Within HSE06-D3(BJ)//r²SCAN+rVV10, the reaction C2H5* + H* → C2H6(g) (recombinative desorption) at two bonded surface atoms (Ga-C2H5 and Sb-H) on otherwise bare GaSb(110) (surface cell area 1.58 nm²) (remark: not checked against measurements) is found to have a reaction energy (to the separated products) of -0.24 eV, a reaction energy (to the adsorbed products, before desorption) of -0.56 eV and a desorption energy of the gaseous product of 0.32 eV.
Al-site La in α-aluminum oxide (overall spin moment 1 μB when the defect charge is +1, 0 μB when it is 0) was studied in DFT-HSE06, where its mass-weighted displacement ΔQ between the charge states (+1/0) equals 1.93 amu^½ Å and its largest displacement of an atom between the charge states (+1/0) equals 0.17 Å.
Within DFT (LDA), Hf0.75Zr0.25O2 with the monoclinic P21/c structure, Mg acceptors on 3.12% of the cation sublattice, O-site vacancies (1.56%) providing charge compensation (fully relaxed, single Hf23Zr8MgO63 SQS) (remark: not checked against measurements) is found to have a mean optical permittivity of 4.98.
A C atom (in C2H6Ga; bonded to 3 H and Ga; one of 2 alike) of reacted GaMe3 (split into C2H6Ga (on Ge) and CH3 (on Ge)) on Ge(100)-(2×1), with one H on each dimer atom (coverage 0.78 per nm²) was studied in r²SCAN ΔSCF on r²SCAN+rVV10 geometries (remark: not checked against measurements; other products may be lower), where its core-level C 1s binding-energy shift (relative to C bonded to 3 H and Ga in gaseous GaMe3) equals -0.98 eV, its initial-state part of the C 1s shift (relative to C bonded to 3 H and Ga in gaseous GaMe3) equals 0.66 eV and its final-state (screening) part of the C 1s shift (relative to C bonded to 3 H and Ga in gaseous GaMe3) equals -1.64 eV.
cleavage of chlorine from surface-bound Al(CH2CHCH2)Cl2, with Al(CH2CHCH2)Cl and Cl both staying adsorbed, on NiAl(100) terminated by aluminum was studied in RPBE//rev-vdW-DF2 (remark: this method puts whole depositions too far uphill), where its reaction energy (each species adsorbed separately) equals -0.32 eV.
an intermediate of the proton-transfer (protolysis) reaction Ta(NH2)Br4 + NH3 → Ta(NH2)2Br3 + HBr in the gas phase (singlet state, with the old H-N and the new Ta-N as its only reacting bonds) was studied in ωB97X-D3(BJ), where its entropy at 298 K and 1 bar relative to the separated reactants equals -135.3 J/(mol K) and its total Hirshfeld charge on the first reactant's atoms equals -0.20 e.
Within HSE06 on r²SCAN geometries, an H atom (of a hydroxyl; nearest O at 1.012 and 1.61 Å; its O has In at 2.19 Å (which has 6 O), In at 2.22 Å (6 O), In at 2.25 Å (6 O)) at interstitial H (charge +1; as a hydroxyl; nearest metals In at 2.6 Å, In at 2.7 Å, In at 2.8 Å, In at 2.9 Å and In at 3.0 Å) in amorphous In-Zn mixed oxide with a molar In-to-Zn ratio of 2:1 (remark: such values missed their lab check, which had only other elements; a learned potential made the glass) is found to have a quadrupole coupling C_Q of ²H of 0.165 MHz and a field-gradient asymmetry η of 0.06.
CH2 adsorbed on the Al/Ru-terminated RuAl(110) surface was studied in r²SCAN+rVV10//rev-vdW-DF2 (remark: the same calculation in rev-vdW-DF2 missed its lab check; the slab's lower magnetic state isn't used), where its formation energy (against CH4(g) and H2(g)) equals 0.61 eV.